Task: estimate the LDA result for triclinic Cu₂In₂STe₂Se (P1, triclinic).
Answer: mixing energy relative to Cu₂In₂SSe₃ and Cu₂In₂STe₃ in the C2 structure 2.219 meV/atom